Simulation summary

| Compound | Space group | Theory | Remark | Result |
|---|---|---|---|---|
| Ta3In2S6 | R32, rhombohedral | r²SCAN | metallic, and in good metals electrons carry most of the heat | bulk-to-shear modulus ratio 1.26; P-wave velocity VP 3.25 km/s; shear-wave speed cs 2.02 km/s; Debye sound velocity vD 2.23 km/s; θ_Debye 235 K; lower limit of lattice thermal conductivity 0.51 W/mK |
| GaZn5Hf6 | Immm, orthorhombic | r²SCAN | - | D(EF) with spin-orbit interaction 0.43 per eV per atom |
| NpLiCsBr5 | C2/c, monoclinic | r²SCAN+U | - | largest on-site spin moment (sphere-integrated) 3.78 Bohr magnetons; avg. spin splitting (VBM − 1 eV to VBM) 0.013 eV; average spin splitting within 1 eV above the conduction band minimum 0.009 eV; E(best non-AM order) − E(best AM order) 0.0 meV per magnetic atom |
| C2H2BrN3Zn | P2_1/c, monoclinic | r²SCAN+rVV10 shifted to the HSE06 gap | - | long-wavelength refractive index 1.70; optical permittivity ε_opt 2.89; index of refraction at 589 nm 1.72; Δn(λ → ∞) 0.113; refractive-index anisotropy at 589 nm 0.118; Abbe value 40 |